Calculated properties

With r2SCAN on HSE06 geometries, we obtain for a pair made of a hydrogen interstitial defect and a hydrogen interstitial defect in sapphire (Al₂O₃) (charge -1, spin 1/2, about C1 symmetry, nucleus: Al with 6 O at 1.87 to 2.00 Å and 1 H at 1.91 Å, 1.91 Å from the atom with the most spin) (remark: this charge is never the stable one) an aluminum-27 nuclear quadrupole coupling eQV_zz/h of -2.35 MHz and a N↑ − N↓ in the atom's Voronoi cell of 0.003 electrons.

With HSE06, we obtain for C on N's site next to a vacancy of N in wurtzite AlN (space group P63mc) (charge +1, spin 1/2, about Cs symmetry, nucleus: Al with 3 N at 1.90 to 1.92 Å and 1 C at 1.99 Å, 5.98 Å from the atom with the most spin) an aluminum-27 nuclear quadrupole coupling eQV_zz/h of 2.07 MHz, a quadrupolar asymmetry parameter ηQ of 0.73, a N↑ − N↓ in the atom's Voronoi cell of 0.019 electrons, a s-orbital spin population in the atom's PAW sphere of 0.003 electrons, a net p-electron spin within the atom's projector augmented-wave sphere of 0.008 electrons and an integrated d spin density inside the atomic PAW sphere of 0.003 electrons.